At the r2SCAN molecular dynamics level, the Si recoil in SiC (carborundum) (space group P6_3mc, No. 186) (4H structure, 0 K, supercell of 192 atoms, struck atom 4-fold coordinated by C on one of the symmetry-distinct sites, initial velocity ≈3° from [10-10] and 17° from the line to a bonded atom, aimed 0.5 Å wide of the C atom 1.8 Å down the path) shows a highest kinetic energy reached by any atom except the primary knock-on atom after a recoil of 11.9 eV of 4.5 eV, a highest kinetic energy reached by any atom except the primary knock-on atom after a recoil of 17.2 eV of 7.1 eV, a highest kinetic energy reached by any atom except the primary knock-on atom after a recoil of 20.6 eV of 8.9 eV, a highest kinetic energy reached by any atom except the primary knock-on atom after a recoil of 22.6 eV of 9.9 eV, a highest kinetic energy reached by any atom except the primary knock-on atom after a recoil of 24.8 eV of 11.0 eV and a highest kinetic energy reached by any atom except the primary knock-on atom after a recoil of 27.1 eV of 12.1 eV. According to r2SCAN molecular dynamics, the Si recoil in Si3N4 (trisilicon tetranitride) (β-Si3N4 crystal structure, CN = 4 (N), 182-atom box at 0 K, knocked away from a bond partner at ca. 3° to their bond axis, 68° from a direct hit on a bonded neighbour, inclined 87° to c, N atom 4.8 Å downrange at a lateral offset of 1.4 Å) has a highest kinetic energy reached by any atom except the primary knock-on atom after a recoil of 11.9 eV of 2.4 eV, a highest kinetic energy reached by any atom except the primary knock-on atom after a recoil of 14.3 eV of 2.5 eV, a highest kinetic energy reached by any atom except the primary knock-on atom after a recoil of 17.2 eV of 3.4 eV, a highest kinetic energy reached by any atom except the primary knock-on atom after a recoil of 20.6 eV of 5.7 eV, a highest kinetic energy reached by any atom except the primary knock-on atom after a recoil of 24.8 eV of 6.4 eV and a highest kinetic energy reached by any atom except the primary knock-on atom after a recoil of 29.7 eV of 4.8 eV. According to r2SCAN molecular dynamics, the Si recoil in Si (elemental silicon) (space group Fd-3m, No. 227) (struck atom bonded to 4 Si, 144 atoms per cell, 0 K, momentum transfer along [-1 0.19 0], 47° off the direction to a bonded atom, Si lying 4.3 Å downrange at a lateral offset of 1.5 Å) has a highest kinetic energy reached by any atom except the primary knock-on atom after a recoil of 22.6 eV of 3.7 eV and a highest kinetic energy reached by any atom except the primary knock-on atom after a recoil of 24.8 eV of 4.4 eV. According to r2SCAN molecular dynamics, a recoiling Al atom in Al2O3 (corundum structure, bonded to 6 O, 190-atom cell at 0 K, kicked about 3° off [0001], 46° from pointing at a bonded neighbour, on a line that passes 0.1 Å from the Al atom 2.6 Å ahead) has a highest kinetic energy reached by any atom except the primary knock-on atom after a recoil of 27.1 eV of 14.2 eV, a highest kinetic energy reached by any atom except the primary knock-on atom after a recoil of 29.7 eV of 16.5 eV, a highest kinetic energy reached by any atom except the primary knock-on atom after a recoil of 35.7 eV of 22.0 eV, a highest kinetic energy reached by any atom except the primary knock-on atom after a recoil of 42.8 eV of 28.7 eV, a highest kinetic energy reached by any atom except the primary knock-on atom after a recoil of 46.9 eV of 32.6 eV and a highest kinetic energy reached by any atom except the primary knock-on atom after a recoil of 51.4 eV of 36.8 eV. According to r2SCAN molecular dynamics, the Si recoil in GeSi (space group F-43m, No. 216) (PKA bonded to 4 Ge, 144-atom supercell, T = 0 K, recoil about 3° off [111] and 3° from the direction to a bonded neighbor, impact parameter 0.1 Å with the Ge atom 2.4 Å ahead) has a highest kinetic energy reached by any atom except the primary knock-on atom after a recoil of 6.91 eV of 3.5 eV, a highest kinetic energy reached by any atom except the primary knock-on atom after a recoil of 8.29 eV of 4.4 eV, a highest kinetic energy reached by any atom except the primary knock-on atom after a recoil of 9.95 eV of 5.5 eV, a highest kinetic energy reached by any atom except the primary knock-on atom after a recoil of 11.9 eV of 6.7 eV, a highest kinetic energy reached by any atom except the primary knock-on atom after a recoil of 14.3 eV of 8.3 eV and a highest kinetic energy reached by any atom except the primary knock-on atom after a recoil of 15.7 eV of 9.3 eV.